With HSE06, we obtain for Al4AsSb3 (No. 25) an E_f of -0.35 eV atom⁻¹.
With BEEF-vdW, we obtain for La2RuP (Amm2) an E_f of -0.84 eV atom⁻¹.
With PBEsol, we obtain for Ga2Co2La (No. 139) an E_f of -0.41 eV atom⁻¹.
Calculations on Pt3SrSi2 (No. 191) with revTPSS yield an E_f of -0.84 eV atom⁻¹.